Simulation summary

Within r2SCAN0, Li2MgCdBi2 [P-4m2, no. 115] is found to have a computed band gap of 1.20 eV.